Calculated properties

face-centered cubic metallic silver by MACE-MPA-0 (machine-learned potential) → Hill-averaged shear modulus GH 26.23 GPa, Hill-averaged Young's modulus 71.14 GPa, elastic tensor component C11 100.3 GPa, elastic tensor component C12 73.51 GPa, elastic tensor component C44 40.98 GPa, Poisson's ratio (Voigt–Reuss–Hill average) 0.356 [experimental value: shear modulus = 27 GPa (approximate), Young's modulus = 75.8 GPa (298 K), C11 = 120 GPa (fcc, single crystal, 298 K), C12 = 93.4 GPa (fcc, 298 K), C44 = 45.3 GPa (single crystal, 298 K), Poisson's ratio = 0.367 (fcc)]
orthorhombic ordered Sn0.5Ge0.5O2 [Cmmm] by DFT (PBE) → Hill-averaged shear modulus GH 98.65 GPa, Hill-averaged Young's modulus 251.9 GPa, Poisson's ratio (Voigt–Reuss–Hill average) 0.277, aggregate compressional wave velocity VP 7.104 km/s, transverse acoustic velocity vT in polycrystalline form 3.946 km/s
tetragonal Cd3Ag2Cu7 [P-4m2] by PET-OMat-S (machine-learned potential) → Hill-averaged shear modulus GH 29.13 GPa, Hill-averaged Young's modulus 79.73 GPa, elastic tensor component C11 118.2 GPa, elastic tensor component C12 96.50 GPa, elastic tensor component C13 89.14 GPa, elastic tensor component C33 124.6 GPa
rhombohedral antimony(III) selenide by PET-OMat-S+D3(BJ) (machine-learned potential) → Hill-averaged shear modulus GH 19.87 GPa, Hill-averaged Young's modulus 51.22 GPa, elastic tensor component C11 80.50 GPa, elastic tensor component C12 27.67 GPa, elastic tensor component C13 28.33 GPa, elastic tensor component C33 46.97 GPa
alpha-calcium difluoride by DFT (PBEsol) → Hill-averaged shear modulus GH 42.02 GPa, Hill-averaged Young's modulus 108.6 GPa, elastic tensor component C11 166.7 GPa, elastic tensor component C12 47.45 GPa, elastic tensor component C44 33.14 GPa [experimental value: shear modulus = 42.5 GPa (fluorite), Young's modulus = 98.5 GPa (polycrystal, 298 K, Irtran 3, hot-pressed), C11 = 164.2 GPa (single crystal, 298 K), C12 = 44.8 GPa (single crystal), C44 = 34.09 GPa (single crystal, 273.1 K)]
cubic Mo6GaSb [Pm-3] by PET-OMAD-S (machine-learned potential) → Hill-averaged shear modulus GH 124.3 GPa, Hill-averaged Young's modulus 316.2 GPa, elastic tensor component C11 449.2 GPa, elastic tensor component C12 121.9 GPa, elastic tensor component C44 103.3 GPa, Poisson's ratio (Voigt–Reuss–Hill average) 0.272
rhombohedral Mg2Zn5O7 [R3m] by rigid-ion Morse (force field) → Hill-averaged shear modulus GH 35.50 GPa, Hill-averaged Young's modulus 98.30 GPa, elastic tensor component C11 212.4 GPa, elastic tensor component C12 115.7 GPa, elastic tensor component C13 98.14 GPa, elastic tensor component C33 229.5 GPa
ZnNi3O4 [R-3m] by rigid-ion Morse (force field) → Hill-averaged shear modulus GH 115.4 GPa, Hill-averaged Young's modulus 288.6 GPa, Poisson's ratio (Voigt–Reuss–Hill average) 0.250, aggregate compressional wave velocity VP 7.074 km/s, transverse acoustic velocity vT in polycrystalline form 4.083 km/s, elastic-constant Debye temperature TD 645.1 K
Sc3AlN4 [Cmmm] by PET-OMat-S (machine-learned potential) → Hill-averaged shear modulus GH 144.6 GPa, Hill-averaged Young's modulus 351.7 GPa, Poisson's ratio (Voigt–Reuss–Hill average) 0.216, aggregate compressional wave velocity VP 9.777 km/s, transverse acoustic velocity vT in polycrystalline form 5.886 km/s, elastic-constant Debye temperature TD 875.8 K
cubic NaCaIn3P4 [P-43m] by MACE-MPA-0+D3(BJ) (machine-learned potential) → Hill-averaged shear modulus GH 15.58 GPa, Hill-averaged Young's modulus 42.66 GPa, elastic tensor component C11 74.97 GPa, elastic tensor component C12 43.90 GPa, elastic tensor component C44 15.62 GPa, Poisson's ratio (Voigt–Reuss–Hill average) 0.369
rhombohedral TaCoAl10 [R-3] by PET-OMat-S (machine-learned potential) → Hill-averaged shear modulus GH 54.07 GPa, Hill-averaged Young's modulus 137.8 GPa, elastic tensor component C11 159.7 GPa, elastic tensor component C12 55.74 GPa, elastic tensor component C13 73.04 GPa, elastic tensor component C33 200.9 GPa
trigonal cadmium(II) sulfide [P3221], in the HgS lattice by rev-vdW-DF2 → Hill-averaged shear modulus GH 21.00 GPa, Hill-averaged Young's modulus 54.96 GPa, elastic tensor component C11 70.91 GPa, elastic tensor component C12 29.44 GPa, elastic tensor component C13 37.24 GPa, elastic tensor component C33 85.05 GPa [experimental value: unstrained CdS (P63mc): Young's modulus = 42 GPa; unstrained CdS (hexagonal, P63mc): shear modulus = 15 GPa (293 K, polycrystal average from single-crystal data)]
wurtzite copper monochloride by DFT (PBEsol) → Hill-averaged shear modulus GH 10.57 GPa, Hill-averaged Young's modulus 29.99 GPa, elastic tensor component C11 72.59 GPa, elastic tensor component C12 54.24 GPa, elastic tensor component C13 53.64 GPa [experimental value: CuCl (F-43m): shear modulus = 8.9 GPa, Young's modulus = 24.8 GPa]
tetragonal KCuO [P4/mmm] by MACE-MPA-0 (machine-learned potential) → Hill-averaged shear modulus GH 18.87 GPa, Hill-averaged Young's modulus 47.31 GPa, maximum zone-centre vibrational frequency of the computational cell 732.1 1/cm, Poisson's ratio (Voigt–Reuss–Hill average) 0.254, aggregate compressional wave velocity VP 4.231 km/s, transverse acoustic velocity vT in polycrystalline form 2.431 km/s
TaMoC2 [P4/mmm] by PET-MAD-S 1.6 (machine-learned potential) → Hill-averaged shear modulus GH 120.6 GPa, Hill-averaged Young's modulus 316.9 GPa, elastic tensor component C11 426.5 GPa, elastic tensor component C12 308.6 GPa, elastic tensor component C13 112.4 GPa, elastic tensor component C33 626.8 GPa
rhombohedral ordered Mg0.5Cd0.5Se [R-3m], in the MgZnSe2 lattice by PET-MAD-S 1.6 (machine-learned potential) → Hill-averaged shear modulus GH 46.91 GPa, Hill-averaged Young's modulus 121.5 GPa, elastic tensor component C11 159.6 GPa, elastic tensor component C12 61.47 GPa, elastic tensor component C13 73.75 GPa, elastic tensor component C33 150.8 GPa